At the ωB97M-V//ωB97X-D3(BJ) level, the gas-phase dissociative electron attachment e⁻ + W(iPr)Cl5 → W(iPr)Cl4⁻ + Cl (remark: not checked against measurements; far from the other functionals) shows a thermochemical threshold energy at 0 K of -1.29 eV.
At the ωB97M-V//ωB97X-D3(BJ) level, the gas-phase ion-pair formation e⁻ + GeH3(NEtMe) → GeH3⁻ + NEtMe⁺ (rearranged) + e⁻ (remark: not checked against measurements) shows a thermochemical threshold energy at 0 K of 6.50 eV.
At the ωB97M-V//ωB97X-D3(BJ) level, TeF⁺ formation from gas-phase TeOF (e⁻ + TeOF → TeF⁺ + O + 2e⁻) (remark: not checked against measurements) shows a thermochemical threshold energy at 0 K of 12.94 eV.
At the PBE0-D3(BJ)//ωB97X-D3(BJ) level, the gas-phase dissociative ionization e⁻ + CuCl(vtms) → CuCl + SiMe3(vinyl)⁺ + 2 e⁻ (vtms: vinyltrimethylsilane) (remark: not checked against measurements) shows a thermochemical threshold energy at 0 K of 10.78 eV.
At the PBE0-D3(BJ)//ωB97X-D3(BJ) level, the reaction ReF3(g) + e⁻ → ReF2⁺(g) + F⁻(g) + e⁻ (remark: not checked against measurements) shows a thermochemical threshold energy at 0 K of 10.42 eV.
At the PBE0-D3(BJ)//ωB97X-D3(BJ) level, the gas-phase dissociative electron attachment e⁻ + InCpMe2 → InCpMe⁻ (rearranged) + CH3 (remark: not checked against measurements) shows a thermochemical threshold energy at 0 K of 0.71 eV.
According to CCSD(T)//ωB97X-D3(BJ), NO⁻ formation by electron attachment to gas-phase ClNO with loss of a neutral chlorine atom (remark: not checked against measurements) has a thermochemical threshold energy at 0 K of 1.52 eV.
According to PBE0-D3(BJ)//ωB97X-D3(BJ), the reaction YBr2(NH2)(g) + e⁻ → YBr(NH2)⁺(g) + Br⁻(g) + e⁻ (remark: not checked against measurements) has a thermochemical threshold energy at 0 K of 7.42 eV.
At the B2GP-PLYP-D3(BJ)//ωB97X-D3(BJ) level, dissociative electron ionisation of an isolated SiFClI2 molecule giving neutral SiFI2, Cl⁺ and 2 outgoing electrons (remark: not checked against measurements) shows a thermochemical threshold energy at 0 K of 17.34 eV.
At the ωB97M-V//ωB97X-D3(BJ) level, the gas-phase dissociative electron attachment e⁻ + i-C3F7CN → (CF3)2CCN + F⁻ (parent molecule: heptafluoroisobutyronitrile) (remark: not checked against measurements) shows a thermochemical threshold energy at 0 K of 0.83 eV.
According to ωB97M-V//ωB97X-D3(BJ), the gas-phase dissociative electron attachment e⁻ + GeCl2(PMe3) → GeCl2⁻ + PMe3 (remark: not checked against measurements) has a thermochemical threshold energy at 0 K of -0.35 eV.
According to PBE0-D3(BJ)//ωB97X-D3(BJ), the gas-phase dissociative electron attachment e⁻ + MoO2Cl(NMe2) → MoOCl(NMe2)⁻ + O (remark: not checked against measurements) has a thermochemical threshold energy at 0 K of 5.12 eV.
At the B2GP-PLYP-D3(BJ)//ωB97X-D3(BJ) level, the gas-phase dissociative ionization e⁻ + AlCl(NH3) → Al(NH3) + Cl⁺ + 2 e⁻ (remark: not checked against measurements; a structure keeps a stray imaginary mode) shows a thermochemical threshold energy at 0 K of 17.99 eV.
According to ωB97M-V//ωB97X-D3(BJ), the gas-phase dissociative electron attachment e⁻ + CF3CHFCHF2 → CHF2CHF + CF3⁻ (parent molecule: 1,1,1,2,3,3-hexafluoropropane) (remark: not checked against measurements) has a thermochemical threshold energy at 0 K of 2.23 eV.
At the ωB97M-V//ωB97X-D3(BJ) level, ion-pair production in the gas phase (e + Ni(CO)2(OH2) → H2O⁺ + Ni(CO)2⁻ + e) (remark: not checked against measurements; the double hybrid and the other functionals disagree) shows a thermochemical threshold energy at 0 K of 12.51 eV.
According to ωB97M-V//ωB97X-D3(BJ), the gas-phase dissociative ionization e⁻ + Mo(CO)5(CNMe) → Mo(CO)5 + CNMe⁺ + 2 e⁻ (CNMe: methyl isocyanide) (remark: not checked against measurements) has a thermochemical threshold energy at 0 K of 13.20 eV.